Task: estimate the DFT (PBEsol) result for In4GaSb5 (R3m).
Answer: a-axis length 4.555 Å, lattice parameter c 55.80 Å, mass per unit volume 5.653 g/cc, average distance from each atom to its closest neighbor 2.769 Å and shortest interatomic distance 2.655 Å

Task: estimate the PET-MAD-S 1.6 (machine-learned potential) result for a Nb_{Mo} center in tetragonal WMoO6 (tungsten molybdenum oxide) (P4mm, No. 99) (1 out of 4).
Answer: energy of substitution -1.22 eV